DFT results

DFT-r2SCAN predicts that MgCdGe2Bi2As2 [#5] (remark: doubtful: it includes the strain energy of another functional's geometry) has an energy of mixing from MgCdGe2As4 and MgCdGe2Bi4 in the I-4 structure of 35.57 meV/atom.
DFT (LDA) gives MgCdGe2BiAs3 [#1] an energy of mixing from MgCdGe2As4 and MgCdGe2Bi4 in the I-4 structure of 17.80 meV/atom.